Relaxed structures from a DFT study of an O vacancy near the interface of amorphous SiO2 on β-Ga2O3(010)

They can include metastable forms and reference structures, such as a clean host or a free molecule. Learned potentials proposed many of the starting structures, and made any amorphous part.

A periodic cell (Ga128O351Si80), relaxed in HSE06:
559
Lattice="9.5114 11.2917 0 -14.9839 11.2917 0 0 0 24.9266" pbc="T T T"
O 1.218 3.105 0.109
O -1.516 14.4 0.113
O -2.298 2.732 0.428
O -3.484 5.131 0.36
O -5.043 14.03 0.439
O -6.232 16.425 0.354
Ga -5.512 5.091 0.549
Ga -2.475 6.746 0.493
O -4.629 10.503 0.523
O 7.63 10.509 0.517
Ga -8.26 16.393 0.535
Ga -5.221 18.036 0.505
Ga 0.223 4.542 0.572
Ga -2.511 15.838 0.571
Ga -10.871 12.194 0.674
Ga 1.379 12.195 0.681
O -7.639 7.034 0.794
O 4.601 7.041 0.789
O -3.84 8.082 0.785
O -8.24 9.617 0.805
O 4.005 9.625 0.812
O -8.865 12.645 0.819
O 3.386 12.648 0.829
O -9.731 15.466 0.783
O 2.527 15.458 0.801
O -6.586 19.371 0.787
O 1.126 6.097 0.9
O -1.605 17.391 0.901
O 0.508 8.771 0.962
Ga -6.662 10.396 0.992
Ga 5.586 10.4 0.994
Ga -14.409 11.236 1.009
Ga -2.15 11.238 1.025
O -12.768 11.967 1.016
O -0.512 11.97 1.031
O -2.249 20.07 0.977
Ga 2.882 6.422 1.222
Ga 0.151 17.713 1.224
O -1.511 6.824 2.064
O -4.249 18.111 2.069
O -0.72 4.143 2.169
Ga 0.406 7.458 2.219
Ga -9.33 9.56 2.225
Ga 2.915 9.56 2.231
O -2.237 9.812 2.205
O -3.453 15.435 2.168
Ga -2.327 18.745 2.221
O -4.981 21.103 2.192
O 0 1.197 2.309
O -5.319 5.907 2.289
O -2.726 12.49 2.323
Ga -10.533 15.132 2.307
Ga 1.722 15.132 2.324
O -8.064 17.2 2.278
Ga -2.496 3.424 2.391
Ga -6.58 7.226 2.406
Ga 5.662 7.229 2.401
O -5.905 8.95 2.368
O 6.337 8.954 2.364
O -10.457 10.963 2.352
O 1.791 10.965 2.364
Ga -7.888 12.847 2.398
Ga 4.358 12.848 2.413
O -11.206 13.424 2.367
O 1.049 13.425 2.384
O -7.146 14.534 2.376
O 5.104 14.535 2.384
Ga -5.231 14.716 2.388
O 3.165 5.155 2.513
O -9.814 7.734 2.499
O 2.43 7.733 2.502
Ga -3.978 9.097 2.497
O -6.623 11.503 2.505
O 5.621 11.504 2.511
Ga -13.098 13.069 2.47
Ga -0.842 13.071 2.485
O 0.434 16.447 2.518
Ga -6.72 20.389 2.494
Ga 0.275 4.322 3.74
O -3.003 4.839 3.743
Ga -2.37 6.584 3.714
Ga -1.089 9.952 3.729
Ga -2.457 15.613 3.737
O -5.743 16.129 3.735
Ga -5.112 17.876 3.713
Ga -3.826 21.24 3.707
Ga -1.016 0.908 3.782
O -2.223 2.282 3.83
O 1.524 2.985 3.84
Ga -5.008 4.589 3.772
O 0.864 6.074 3.841
O 0.026 8.516 3.79
O -8.286 9.657 3.836
O 3.956 9.658 3.846
Ga -3.748 12.201 3.792
O -4.958 13.572 3.823
Ga -7.751 15.879 3.756
O -1.867 17.365 3.838
O -2.709 19.807 3.786
O -7.517 6.953 3.933
O 4.723 6.954 3.927
O -3.637 7.909 3.866
Ga -6.466 10.232 3.941
Ga 5.774 10.233 3.948
O -4.423 10.458 3.875
O 7.817 10.458 3.872
O -12.712 11.703 3.887
O -0.459 11.705 3.904
Ga -10.682 11.986 3.877
Ga 1.57 11.986 3.893
O -8.868 12.619 3.915
O 3.382 12.621 3.933
O -1.205 14.281 3.851
O -9.575 15.299 3.889
O 2.679 15.301 3.907
O -6.383 19.197 3.859
Ga 2.867 6.348 4.011
Ga 0.139 17.639 4.015
O -0.052 1.104 5.341
O -0.697 4.066 5.285
O -1.462 6.743 5.307
O -2.051 9.732 5.321
O -2.782 12.399 5.349
Ga -13.205 13.013 5.346
O -7.231 14.501 5.337
Ga -5.265 14.753 5.342
O -3.433 15.358 5.279
O -7.978 17.011 5.337
O -4.197 18.034 5.3
Ga -2.371 18.661 5.35
O -4.795 21.019 5.296
Ga -2.528 3.459 5.357
O -5.234 5.719 5.355
Ga -6.47 7.068 5.448
Ga 5.77 7.068 5.44
Ga 0.36 7.372 5.36
O -9.899 7.644 5.409
O 2.343 7.645 5.415
O -5.899 8.854 5.38
O 6.34 8.855 5.378
Ga -3.891 9.121 5.396
Ga -9.272 9.405 5.353
Ga 2.972 9.407 5.366
O -10.511 10.756 5.388
O 1.738 10.761 5.409
Ga -7.854 12.756 5.429
Ga -0.951 13.016 5.358
O -11.226 13.289 5.372
O 1.026 13.292 5.393
O 5.019 14.501 5.355
Ga -10.597 15.056 5.416
Ga 1.661 15.056 5.437
Ga -6.636 20.412 5.387
O 3.147 5.128 5.455
O -6.653 11.371 5.453
O 5.587 11.372 5.465
Ga 4.389 12.759 5.454
O 0.42 16.419 5.461
O -2.277 2.214 6.814
O 1.536 2.891 6.826
Ga 0.319 4.258 6.803
O -3.023 4.737 6.818
Ga -2.475 6.513 6.834
O -3.665 7.908 6.848
O -5.014 13.503 6.795
O -1.197 14.187 6.835
Ga -2.418 15.55 6.797
Ga -7.769 15.791 6.846
O -5.763 16.031 6.801
Ga -5.214 17.807 6.823
O -6.411 19.196 6.835
Ga -3.802 21.175 6.847
Ga -1.054 0.867 6.857
Ga -5.025 4.502 6.871
O 0.893 6.012 6.893
O 0.109 8.491 6.918
O -8.299 9.56 6.911
O 3.941 9.565 6.927
Ga -1.067 9.888 6.884
Ga -6.447 10.129 6.912
Ga 5.793 10.134 6.924
O -4.415 10.409 6.885
O 7.825 10.409 6.88
O -12.698 11.659 6.887
O -0.447 11.664 6.912
Ga -10.725 11.912 6.912
Ga 1.524 11.912 6.941
Ga -3.786 12.16 6.864
O -8.91 12.504 6.912
O 3.337 12.509 6.942
O -1.84 17.301 6.886
O -2.624 19.781 6.901
Ga 2.904 6.282 6.985
O -7.468 6.862 6.971
O 4.769 6.865 6.963
O -9.619 15.219 6.968
O 2.637 15.219 6.993
Ga 0.178 17.569 6.988
Ga -2.504 3.338 8.324
O -0.673 3.96 8.31
Ga -13.212 12.984 8.287
Ga -0.963 12.997 8.299
O -7.253 14.379 8.3
O 5.002 14.379 8.334
Ga -5.247 14.631 8.294
O -3.418 15.255 8.3
Ga -6.659 20.382 8.345
O -0.021 0.991 8.375
O -5.145 5.688 8.392
O -1.499 6.638 8.391
Ga 0.339 7.252 8.445
O -9.911 7.588 8.42
O 2.327 7.595 8.434
O -5.928 8.817 8.403
O 6.312 8.822 8.4
Ga -3.917 9.09 8.358
Ga -9.31 9.353 8.446
O -2.064 9.645 8.42
O -6.698 11.328 8.413
O 5.543 11.334 8.434
O -2.754 12.288 8.384
O -7.897 16.977 8.366
O -4.239 17.934 8.38
Ga -2.39 18.536 8.425
O -4.802 20.931 8.379
O 3.132 5.085 8.473
Ga -6.431 7.003 8.514
Ga 5.811 7.008 8.503
Ga 2.934 9.359 8.466
O -10.528 10.734 8.47
O 1.718 10.743 8.504
Ga -7.943 12.666 8.46
Ga 4.295 12.672 8.498
O -11.24 13.282 8.459
O 1.005 13.286 8.499
O 0.404 16.371 8.476
Ga -10.558 15.071 8.596
Ga 1.7 15.071 8.626
O -5.677 15.855 9.727
O -2.149 2.097 9.826
O 1.429 2.759 9.812
Ga 0.27 4.172 9.85
O -2.919 4.568 9.757
O -3.724 7.815 9.777
O -4.903 13.382 9.789
O -1.321 14.065 9.822
Ga -2.483 15.476 9.845
Ga -7.635 15.655 9.844
O -6.479 19.097 9.753
Ga -4.869 4.368 9.883
O 0.878 5.892 9.941
Ga -2.534 6.395 9.891
Ga -6.467 10.135 9.857
Ga 5.782 10.137 9.871
O -4.446 10.364 9.864
O 7.801 10.362 9.858
Ga -3.725 12.034 9.934
Ga 8.53 12.029 9.927
O -1.862 17.188 9.923
Ga -5.288 17.68 9.867
Ga -3.823 20.996 9.935
Ga 2.878 6.284 9.987
O -7.473 6.863 10.003
O 4.773 6.877 9.995
O -0.106 8.213 10.047
O -8.324 9.589 9.972
O 3.924 9.6 9.99
Ga -1.113 9.704 10.001
O -12.717 11.476 9.966
O -0.48 11.473 10.01
Ga -10.798 11.982 9.955
Ga 1.436 11.979 10.01
O -8.979 12.489 9.979
O 3.26 12.498 10.025
Ga 0.139 17.57 9.985
O -2.807 19.519 10.012
O -9.476 15.407 10.053
O 2.797 15.412 10.077
O -7.15 14.38 11.19
O 5.135 14.377 11.224
Ga -2.512 3.166 11.311
O -9.888 7.536 11.329
O 2.359 7.545 11.334
Ga -4.132 8.748 11.322
Ga -13.219 12.924 11.261
Ga -1.005 12.943 11.269
Ga -5.283 14.471 11.25
O 0.733 16.318 11.34
O -7.746 17.009 11.34
Ga -6.86 20.027 11.308
O -0.646 3.8 11.439
O 3.49 5.05 11.358
Ga -6.947 5.711 11.358
O -5.001 5.712 11.397
O -11.382 13.159 11.401
O -3.424 15.111 11.417
Ga -9.677 17.027 11.355
O -5.093 20.872 11.373
O -5.945 9.159 11.506
O 6.311 9.166 11.51
O -2.392 9.611 11.464
O -6.845 11.397 11.454
O 5.406 11.409 11.502
Ga -8.007 12.833 11.523
O 0.819 13.179 11.455
O 0.06 0.817 11.578
Ga -9.204 9.191 11.574
Ga 3.041 9.201 11.589
O -2.687 12.128 11.592
Ga 4.245 12.848 11.565
Ga -2.177 18.442 11.641
O -2.384 6.189 11.693
Ga 0.567 7.133 11.667
O -5.13 17.465 11.665
O -10.656 10.352 11.819
O 1.58 10.365 11.826
Ga -11.521 14.791 12.206
Ga 0.629 14.813 12.257
Si -6.57 17.508 12.439
Si -3.819 6.244 12.476
Si -4.999 22.056 12.476
O 1.65 3.14 12.557
Si -6.711 10.173 12.561
Si 5.549 10.165 12.585
Si -2.289 10.816 12.552
O -1.184 14.443 12.613
O -0.078 8.476 12.728
O -2.822 19.776 12.712
Si 0.298 4.1 12.792
O 0.595 5.648 12.785
O -4.116 7.766 12.849
O -5.186 13.547 12.813
Si -2.532 15.429 12.799
O -2.183 16.965 12.76
O -6.855 19.03 12.826
O -2.425 2.282 12.902
O -0.734 11.042 12.932
O -12.972 11.059 12.865
O -8.108 9.543 12.963
O 4.145 9.543 12.976
Si -11.731 9.927 12.983
Si 0.518 9.921 13.004
O -9.068 12.769 12.955
O 3.168 12.863 12.985
O -7.164 6.241 13.11
O 5.141 6.223 13.126
O -10.297 14.997 13.707
O -6.501 16.504 13.692
O -5.974 21.728 13.67
O -3.702 5.287 13.765
O 6.413 10.627 13.843
O -5.867 10.684 13.808
O -3.261 10.655 13.788
O 1.835 15.046 13.755
O -0.388 3.427 14.086
O -3.325 14.865 14.095
Si -9.199 13.752 14.176
Si 2.998 13.852 14.194
Si -1.729 2.53 14.316
Si -4.706 13.988 14.279
Si -10.318 16.625 14.336
Si 1.809 16.695 14.329
O 1.096 9.929 14.516
O -11.23 9.97 14.52
O -7.811 14.415 14.571
O 4.335 14.617 14.564
Si 7.781 10.842 14.66
Si -4.571 11.018 14.694
O 3.122 5.449 14.839
Si -6.518 15.364 14.845
O 0.261 16.84 14.805
Si -3.946 4.276 14.987
O 8.042 12.384 15.043
O -4.479 12.582 15.107
O -2.664 3.381 15.314
O -9.877 13.03 15.424
O 2.384 13.098 15.453
O -9.274 16.668 15.54
O -6.72 5.491 15.575
O 1.39 7.426 15.577
O -1.47 18.777 15.605
Si 1.34 9.044 15.844
Si -11.034 9.102 15.864
O 7.743 9.845 15.911
O -4.637 10.032 15.958
Si 2.407 6.249 16.072
Si -0.422 17.618 16.069
O -6.819 16.104 16.268
O -4.299 5.04 16.355
O -5.194 7.464 16.412
O -7.695 18.575 16.439
O 5.292 9.03 16.524
O -9.628 9.545 16.517
O 2.773 9.462 16.461
O -7.11 9.246 16.567
Si -8.11 17.032 16.604
Si -5.602 5.935 16.652
O -8.679 7.103 16.746
O 3.659 6.992 16.781
Si 6.864 8.799 16.771
Si -5.54 8.986 16.789
O 0.237 9.411 16.97
O -12.147 9.464 16.98
O 0.408 12.789 17.044
Si -10.299 13.231 16.954
Si 1.931 13.307 16.972
O 1.682 5.209 17.106
O -11.827 12.729 17.06
O -1.108 16.548 17.102
Si 3.902 8.549 17.156
Si -8.467 8.654 17.177
O -10.193 14.791 17.375
O 2.011 14.867 17.401
O -9.346 12.396 17.96
O 2.871 12.475 17.988
O -8.651 16.727 18.107
O -6.119 5.623 18.16
O 0.851 1.858 18.311
O 7.047 9.033 18.341
O -1.884 13.137 18.308
O -1.677 2.083 18.371
O -5.315 9.142 18.36
O -4.405 13.412 18.39
O -3.427 10.943 18.465
O 8.836 10.921 18.451
Si -12.611 12.666 18.469
Si -0.359 12.666 18.457
O -6.946 13.211 18.533
O 5.281 13.273 18.525
Si 1.161 5.447 18.645
Si 0.05 9.647 18.561
Si -12.282 9.661 18.583
Si -1.633 16.736 18.648
O -0.445 5.339 18.747
Si -9.596 15.553 18.689
Si 2.575 15.64 18.724
O -3.243 16.639 18.744
O -8.559 8.624 18.797
O 3.773 8.592 18.775
Si -0.467 1.171 18.909
O 1.649 6.951 18.933
O -0.396 11.142 18.925
Si -3.205 12.48 18.922
O -1.114 8.646 19.026
O -12.691 11.157 18.985
O -1.137 18.225 18.976
O -3.926 19.937 19.034
Si -2.931 2.637 19.215
Si -8.414 12.947 19.167
Si 3.819 13.039 19.177
Si -5.679 13.919 19.237
O -2.787 4.239 19.311
Si 7.879 9.946 19.341
Si -4.381 9.961 19.35
O -5.575 15.526 19.331
O -10.935 9.415 19.438
O 1.397 9.433 19.425
O -11.82 13.613 19.498
O 0.41 13.604 19.513
Si -9.896 8.196 19.615
Si 2.421 8.197 19.588
O -8.851 14.447 19.605
O 3.399 14.553 19.595
O -10.772 16.072 19.661
O 1.39 16.086 19.718
O 1.712 4.454 19.806
Si -1.631 5.235 19.842
O -1.099 15.703 19.783
Si -4.418 16.529 19.853
O -2.364 6.637 20.065
O -5.162 17.927 20.083
Si -2.088 8.202 20.214
O -3.51 8.921 20.185
Si -4.862 19.489 20.249
Si 3.095 3.748 20.27
O 6.932 10.822 20.31
Si 0.286 15.026 20.288
O -6.256 20.26 20.278
O -5.279 10.813 20.381
O -8.505 11.937 20.41
O 3.733 12.03 20.421
O -0.542 1.117 20.543
O -3.266 12.433 20.556
O 6.591 13.39 20.743
O -5.657 13.383 20.762
O -9.588 7.823 21.138
O 2.704 7.822 21.116
Si -4.751 12.117 21.206
Si 7.474 12.103 21.174
O -0.97 4.83 21.278
O -3.732 16.125 21.278
O -1.436 8.591 21.634
O -4.155 19.844 21.651
Si -9.212 11.647 21.844
Si 3.026 11.679 21.84
O -10.723 12.201 21.825
O 1.509 12.217 21.832
O -11.667 14.694 21.834
O 0.501 14.686 21.854
O -9.002 10.088 22.193
O 3.241 10.111 22.152
Si 2.882 8.584 22.525
Si -9.372 8.562 22.551
Si -1.131 4.207 22.741
O 7.359 11.831 22.713
O -4.864 11.861 22.744
Si -11.515 13.301 22.746
Si -3.87 15.497 22.743
O -0.266 2.849 22.833
Si 0.705 13.297 22.763
O -2.994 14.145 22.834
O -2.718 3.853 22.94
O -13.053 12.777 22.933
O -5.455 15.137 22.945
O -8.42 12.505 22.957
O 3.812 12.512 22.974
O -0.82 12.742 22.961
O -8.147 7.712 23.239
O 4.099 7.744 23.237
Si -1.873 8.71 23.168
Si -4.602 19.993 23.179
O 1.545 8.437 23.421
O -3.413 9.301 23.363
O -6.143 20.583 23.366
O -10.7 8.415 23.46
Si 0.776 2.111 23.83
O -1.907 7.269 23.836
Si -1.968 13.4 23.843
O -0.841 9.7 23.914
O -4.632 18.559 23.86
O -3.574 20.995 23.913
O -0.817 5.014 24.102
O -5.861 6.244 24.063
O -3.553 16.305 24.101
O -8.606 17.551 24.053
Si -6.934 7.411 24.231
Si 5.307 7.427 24.228
O -10.889 13.485 24.19
O 1.342 13.493 24.201
O -6.005 8.787 24.285
O 6.24 8.8 24.288
Si -3.227 3.741 24.442
Ga 7.478 12.25 24.437
Si -7.961 12.872 24.415
Si 4.29 12.875 24.425
O -7.482 14.448 24.388
O 4.772 14.451 24.395
Si -5.972 15.032 24.445
O -0.133 0.878 24.489
Si -11.537 9.426 24.466
Si 0.714 9.43 24.452
O -10.7 10.764 24.476
O 1.547 10.771 24.474
O -2.875 12.176 24.519
Ga -4.773 12.255 24.471
Si -4.436 9.105 24.569
Si -7.171 20.397 24.569
O -6.636 11.959 24.773
O 5.616 11.959 24.772
